hexagonal AcIr3Ga2 (P6/mmm, hexagonal) | anisotropic Eliashberg theory in r²SCAN | anisotropic Eliashberg Tc (r2SCAN): 4.9 K
hexagonal ThRhGa (P-62m, hexagonal) | anisotropic Eliashberg theory in r²SCAN | anisotropic Eliashberg Tc (r2SCAN): 0.6 K
tetragonal SrPd2Ge2 (I4/mmm, tetragonal) | anisotropic Eliashberg theory in r²SCAN | anisotropic Eliashberg Tc (r2SCAN): 3.5 K; vs expt.: superconducting temperature 3.04 K (ThCr2Si2 type)
hexagonal HfTaAlC (P63mc, hexagonal) | anisotropic Eliashberg theory in r²SCAN | anisotropic Eliashberg Tc (r2SCAN): 0.0 K
delta-hafnium nitride | anisotropic Eliashberg theory in r²SCAN | anisotropic Eliashberg Tc (r2SCAN): 13.8 K; vs expt.: superconducting temperature 8.4 K (NaCl type)
211 MAX phase vanadium aluminum carbide | anisotropic Eliashberg theory in r²SCAN | anisotropic Eliashberg Tc (r2SCAN): 0.3 K
rock-salt hafnium carbide | anisotropic Eliashberg theory in r²SCAN | anisotropic Eliashberg Tc (r2SCAN): 0.0 K
Ti3Nb2Mo (P21/m) | anisotropic Eliashberg theory in r²SCAN | anisotropic Eliashberg Tc (r2SCAN): 7.1 K
cubic Nd3Lu (Pm-3m, cubic) | anisotropic Eliashberg theory in r²SCAN | anisotropic Eliashberg Tc (r2SCAN): 4.0 K
orthorhombic Hf3AlC (Cmcm, orthorhombic) | anisotropic Eliashberg theory in r²SCAN | anisotropic Eliashberg Tc (r2SCAN): 0.2 K
orthorhombic TaPt3 (Pmmn, orthorhombic) | anisotropic Eliashberg theory in r²SCAN | anisotropic Eliashberg Tc (r2SCAN): 0.7 K
Y3GeSe2 (Immm) | anisotropic Eliashberg theory in r²SCAN | anisotropic Eliashberg Tc (r2SCAN): 0.0 K